Simulation summary

Calculations on a Ga atom (neighbours O at 1.82, 1.82 and 1.88 Å; nearest metal In at 3.14 Å; 1.74 Å from the defect) with the most spin in its sphere at an O vacancy (charge +1; the missing O was bonded to 2 In and 1 Ga; nearest metals Ga at 1.7 Å, In at 2.3 Å, In at 2.3 Å, Ga at 3.3 Å and Zn at 3.3 Å) in low-density amorphous structure of InGaZnO4 at 4.75 grams per cubic centimetre with r²SCAN (remark: a learned potential made the glass; this form is never the stable one in HSE06) yield a net s spin on the atom (in its PAW sphere) of 0.100 electrons, a net p spin on the atom (in its PAW sphere) of 0.085 electrons and a net d spin on the atom (in its PAW sphere) of 0.005 electrons.